PBEsol run on Rh5InAl4 (P4/mmm, tetragonal) finished: cell volume per atom = 13.8 Å3/atom